Within rev-vdW-DF2, the surface step Ti(CH3)Cl3* + H* → Ti(CH3)Cl2* + HCl* on the Si-terminated (111) surface of C54 TiSi2 with 17.6 pre-adsorbed H per nm² (1.36 nm² cell) (remark: the layer has a lower arrangement that the search missed; the barrier may be far too high, as the path may not begin at the reactant's lowest pose; the surface itself rearranges; the layer rearranges into a higher form than its reference, and a lower one may exist; the search may have missed a lower arrangement of the layer; may include a further rebuilding of the surface) is found to have a d_TS(Ti-Cl), breaking bond of 4.21 angstrom, a transition-state Cl–H distance for the bond being formed of 1.61 angstrom, an absolute value of the transition-state imaginary frequency, frozen slab of 95 cm^-1, a Bader charge on the adsorbate in the transition state (net) of -0.83 e and a zero-point energy correction to the forward activation energy of -0.14 eV.